BaGeAs (P-6m2), (11-20) surface, 13.7 Å film by r2SCAN -> work function 3.32 eV
InGa₂Al₄N₇ (#160), neutral aluminum vacancy (VAl) (site 3 of 4), 42 atoms/cell by DSH (remark: doubtful) -> computed widest gap near the Fermi level 0.803 eV
CdHgTe2, (001) film, about 12 Å thick (on the ordered crystal's own axes), with S for the outermost Te by HSE06 -> computed band gap 1.20 eV
NiAgCu₃ (#160), (11-20) slab, film thickness 6.5 Å by PBEsol -> work function 4.45 eV
3R beta-CuCNS (#160), platinum incorporated on the copper sublattice (PtCu), 1 of 8 replaced by HSE06 (remark: doubtful: the run may have ended in a false, metastable or unconverged electronic or spin state) -> substitution energy 2.34 eV
ordered GaP₀.₂₅Sb₀.₇₅ (#160), tin incorporated on the antimony sublattice (SnSb) (site 2 of 3), 1 of 12 replaced by PBEsol -> density of states within about 0.4 eV of the Fermi level 0.132 states/eV per atom
chalcopyrite copper aluminium disulphide, germanium incorporated on the copper sublattice (GeCu), 1 of 10 replaced by r2SCAN -> substitution energy 3.54 eV
RhPd3 (I4/mmm), (100) surface, 5.8 Å film by PBEsol+DMFT -> largest lasting moment of a d shell in the paramagnet 0.533 μB, largest instantaneous moment of a d shell 1.356 μB, mass enhancement of the quasiparticles 1.438